Si vacancy on Mo/Si-terminated A15 Mo3Si(211), unreconstructed, termination with the lowest surface energy
functional: r²SCAN
remark: this method missed its lab check on pure metals' adatoms; a lower path may exist; this ideal face wouldn't be stable in equilibrium
barrier height for migration crosswise to [011̄]: 2.04 eV
Ea of diffusion ⊥ [011̄], formation energy included, stoichiometric crystal at 300 °C: 4.40 eV

gas-phase dissociative electron attachment e⁻ + Nb(NtBu)(OH)3 → Nb(NtBu)(OH)2 + OH⁻
functional: ωB97M-V//ωB97X-D3(BJ)
remark: not checked against measurements
thermochemical reaction threshold ΔE(0 K): 3.30 eV

dissociative electron attachment to gas-phase SbO₂F yielding SbO₂⁻ + F
functional: r2SCAN-D4//ωB97X-D3(BJ)
remark: not checked against measurements
thermochemical reaction threshold ΔE(0 K): 0.28 eV

layer of H adatoms on the (111) surface of NiSi with mixed Ni-Si termination, cell cross-section 1.16 nm^2
functional: RPBE//rev-vdW-DF2
remark: not checked against measurements
average formation energy per adsorbed species at 0.9 per square nanometre, relative to H₂ in the gas phase: -0.53 eV
average formation energy per adsorbed species at 2.6 per square nanometre, relative to H₂ in the gas phase: -0.53 eV
average formation energy per adsorbed species at 5.2 per square nanometre, relative to H₂ in the gas phase: -0.32 eV
average formation energy per adsorbed species at 7.8 per square nanometre, relative to H₂ in the gas phase: -0.17 eV
average formation energy per adsorbed species at 13.0 per square nanometre, relative to H₂ in the gas phase: -0.07 eV
average formation energy per adsorbed species at 15.5 per square nanometre, relative to H₂ in the gas phase: 0.00 eV

non-crystalline Al₂O₃ on (001)-oriented In₂O₃ in the bixbyite structure, O atom (bonded to 4 In at 2.11 to 2.26 Å; 2.4 Å into the bixbyite In2O3 from the interface) in a stack
functional: r2SCAN ΔSCF on HSE06 geometries
remark: atoms' shifts narrowly missed their lab check; one small model of the interface
core-level O 1s binding-energy shift (relative to the mean line inside the bixbyite In2O3): 0.03 eV

wurtzite CuBr, 180° domain wall, (101̄0) wall plane, IDB* in the zigzag configuration
functional: r2SCAN+rVV10
remark: not checked against measurements
ΔP between the adjacent domains: 60.5 μC/cm2

second transition state in the aqueous cleavage of the Y-O bond of Y(OH)2(H2O)-OSi(OH)3 (a cluster model of a silicate of Y) by H2O2 (keeping its O-O bond), 3 further explicit waters, etchant at 1 mol/L, a path on which the metal first binds the new group; at this point: 2 H transfers
functional: ωB97M-V/SMD//B3LYP-D4
Y-O WBO (bond to leaving group): 0.53
central Y atomic charge (IAO): 1.51 e
leaving-oxygen IAO charge: -1.00 e

bare W(110) surface, tetrakis(dimethylamido)zirconium adsorbed on a full inhibitor layer of aniline (bound by aniline → C6H6N* + ½ H2; 2.0 per nm²), 1.48 nm² surface unit cell, gas-phase pressure of 10 Pa
functional: transition-state theory on r2SCAN+rVV10
remark: not checked against measurements; its electronic state is in doubt; with estimated vibrations
log10 of the equilibrium fractional coverage by the intact molecule at 250 °C, ignoring reactions: -6.1

AlN, aluminum–nitrogen divacancy (VAl–VN), charge -1, spin 1/2, about Cs symmetry, nucleus: Al with 4 N at 1.88 to 1.90 Å, 3.02 Å from the atom with the most spin, mean of 2 alike
functional: DD-PBE0 on HSE06 geometries
remark: the isotropic part lacks core polarization
a_iso(²⁷Al): 6.02 MHz
²⁷Al dipolar hyperfine coupling b (A∥ = a_iso + 2b): 0.47 MHz

amorphous mixed oxide of indium, gallium and zinc in the atomic proportions 4:2:3, Zn atom (bonded to 4 O; 2.66 Å from the defect) at an O vacancy holding one H (charge -1; as H on metal; the missing O was bonded to 2 In and 1 Ga; nearest metals Ga at 1.7 Å, In at 2.1 Å, Zn at 2.7 Å, In at 3.4 Å and Zn at 3.5 Å)
functional: LAK on r2SCAN geometries
remark: such values missed their lab check; a learned potential made the glass; it may ionize in a larger cell; metals trap two of the electrons, and in HSE06 such forms are almost never as stable as charge +1; includes a lasting rearrangement of the glass
zinc-67 quadrupolar coupling C_Q: 24.0 MHz

PtCl₂(CO)₂ + SiF₂ → Pt(SiClF₂)Cl(CO)₂ (insertion, gas phase)
functional: ωB97X-D3(BJ)
product Pt-Cl distance for the bond that was broken: 3.61 Å
Mayer bond index for the cleaved Pt-Cl bond in the product: 0.04
product Pt-Si bond length (bond formed by the reaction): 2.31 Å
BO_Mayer(Pt–Si) of the new bond in the product: 0.94
product Si-Cl bond length (bond formed by the reaction): 2.04 Å
BO_Mayer(Si–Cl) of the new bond in the product: 1.19

hydroxylated (010) face of beta-Ga₂O₃, originally bearing 5.8 terminal and 5.8 bridging OH per square nanometer, of which 0.7 per square nanometer are replaced by fluorine, reaction OH(surface) + HF(g) → F(surface) + H2O(g), 1.37 nm^2 surface supercell
functional: HSE06//r2SCAN+rVV10
remark: not checked against measurements
mean differential reaction energy over the range from zero to this coverage: -0.46 eV

HfO2/SiO2 on Si(001) (model 2), O atom (bonded to 2 Si at 1.61 to 1.72 Å with an angle of 159°; 1.7 Å from the defect's centre; 0.1 Å into the amorphous SiO2 from the Si/SiO2 interface at the channel's upper face) at a Si dangling bond (backed by two Si and one O) (charge -1; 0.2 Å into the Si from the Si/SiO2 interface at the channel's upper face) in a stack
functional: HSE06 ΔSCF
remark: atoms' shifts narrowly missed their lab check; one small model of the interface
O 1s BE shift vs. the same atom without the defect: -1.11 eV

O_Si in TiSi₂(111) (C54 phase, Si termination, depth 4.4 Å), indexed with a < b < c, O off-site after relaxation
functional: RPBE on rescaled rev-vdW-DF2 geometries
remark: the same calculation in rev-vdW-DF2 missed its lab check on pure metals; the clean surface is partly reconstructed
E_sub (O from H₂O(g) − H₂(g), Si to Si(s)): 2.03 eV

parallel bilayer of SnS2 midway between AbC AbC and AbC BcA stacking, stacking written from the bottom layer up, anion sites capitalized
functional: r2SCAN+rVV10
remark: not checked against measurements
interlayer sliding energy measured from the AbC AbC registry: 18.81 meV per unit cell
spacing of the atomic planes bounding the van der Waals gap: 3.220 Å

3C-SiC, gallium dopant on a carbon site (GaC), q = +2, 3 unpaired spins, without phonon-carrier scattering
functional: HSE06 (partly with r2SCAN force constants) + T-matrix and Boltzmann transport
remark: the same calculation in r2SCAN missed its lab check on dopants that give free carriers; the defect's scattering is probably a little low; leaves out scattering by the defect's spin or reorientation; may not be converged in the phonon mesh; from a small supercell, whose images affect the defect strongly
κ_lat(300 K) at a defect concentration of 1×10¹⁷ cm⁻³: 536 W/(m·K)
κ_lat(300 K) at a defect concentration of 1×10¹⁸ cm⁻³: 509 W/(m·K)
κL at 300 K with 1 × 10¹⁹ defects/cm³: 405 W/(m·K)
κph (T = 300 K, N_def = 1 × 10²⁰ cm⁻³): 210 W/(m·K)

H-covered Ru(0001) (1 ML, fcc sites), reaction MoO2Cl2 → MoOCl2* + O*, simulation cell cross-section 1.01 nm²
functional: r2SCAN+rVV10
dTS(Mo–O) of the bond cleaved in the reaction: 2.99 Å
TS imaginary frequency (lower bound): 37 cm-1

the gas-phase dissociative electron attachment e⁻ + Si(vinyl)F3 → SiF3 + C2H3⁻
functional: r2SCAN-D4//ωB97X-D3(BJ)
remark: not checked against measurements
thermochemical reaction threshold ΔE(0 K): 3.83 eV

first intermediate in the aqueous cleavage of the Si-F bond of SiF3-F by HO2⁻ (keeping its O-O bond), 3 further explicit waters, etchant at 1 mol/L, associative path; at this point: adduct
functional: B3LYP-D4/C-PCM
Si-F bond distance (bond to the leaving group): 1.682 Å
length of the new Si-O bond: 1.706 Å
bond angle between the newly attached and departing groups: 85 °

bare Ru(0001) vs. a-SiO₂ (4.1 OH/nm²), initial uptake of pentakis(dimethylamido)tantalum after the inhibitor bis(dimethylamino)dimethylsilane (100 Pa; a full layer wherever it stays), precursor pressure at the surface 10 Pa
functional: transition-state theory on optB88-vdW//r2SCAN+rVV10 (no better than guessing on published processes)
remark: r2SCAN+rVV10 missed its lab check on sticking probabilities; first steps on ideal surfaces, not a film's selectivity; one patch of a glass that a learned potential made; the slab has a lower form; this approach missed its lab check on selectivity; uptake on Ru(0001) may be too high; uptake on SiO2 may be too high
log10(R_Ru(0001)/R_SiO₂) for uptake at 150 °C: -4.1
log10(R_Ru(0001)/R_SiO₂) for uptake at 250 °C: -3.4
log10(R_Ru(0001)/R_SiO₂) for uptake at 350 °C: -2.9

GaN (wurtzite), Sc content 50% of cation sites, film orientation (0001), biaxial strain -2%, one Ga₂₄Sc₂₄N₄₈ SQS, switching path: uniform, via layered hexagonal
functional: LDA
½ΔP on switching, c-axis component: 115.3 μC/cm2

gas-phase reaction HfCl3(NEt2) → HfCl3(NHEt) + C2H4
functional: r2SCAN-D4//PBE0-D3(BJ)
remark: not checked against measurements
single-step barrier height in enthalpy at 298 K: 306.6 kJ mol⁻¹

A-La₂O₃, interstitial ruthenium atom (Ruᵢ)
functional: r2SCAN with HSE06 band edges
remark: a lower state may be missing; such peaks were too low in GaN
PL peak position for radiative hole capture by the +1 charge state: 2.02 eV

Al₇BN₈ (Cm), yttrium dopant on an aluminum site (YAl), ordered-alloy cell, site 4b, N coordination number 4, mean interatomic distance to these N atoms 1.90 Å
functional: DD-RSH-CAM
(2+/3+) triple donor level above the valence band: 1.22 eV
(2+/3+) triple donor level below the conduction band: 4.69 eV